ordered Si0.0625Ge0.9375 [P3m1], neutral Ge vacancy (V_Ge) (site 12 of 15), calculated in a cell of 48 atoms | LAK (remark: doubtful: the moment doesn't fit the electron count, so bands are partly filled on this k-mesh) | total spin moment ms of the cell 0.586 Bohr magnetons | maximum atom-resolved spin moment 0.133 Bohr magnetons
Li2ZnVO4 [P-6m2], neutral vanadium vacancy (Vac_V), calculated in a cell of 32 atoms | LDA+U | total spin moment ms of the cell 0.001 Bohr magnetons | maximum atom-resolved spin moment 0.001 Bohr magnetons